First-principles data

TaLiO2 in P63/mmc (start: r²SCAN) was studied in G₀W₀@r²SCAN, where its minimum direct gap minus fundamental gap from G0W0 on top of r2SCAN equals 0.00 eV.